First-principles data

1. WMoTe4, sheet: r2SCAN E_vac − EF 4.68 eV